DFT results

HfIn in Pnma, (010) surface, 8.2 Å film / PBE / theoretical band gap: 0.00 eV
monoclinic ordered Sn0.125Si0.1875Ge0.6875 in #6 / HSE06 / theoretical band gap: 0.44 eV